Simulation summary

With PBEsol, we obtain for FeAlF₅ (1 0 0) (space group Immm) (7.2 Å film) a largest spin moment on one atom of 3.300 μB.
With r2SCAN, we obtain for an isolated sheet of VS₂ (vanadium disulfide) a largest spin moment on one atom of 0.965 μB.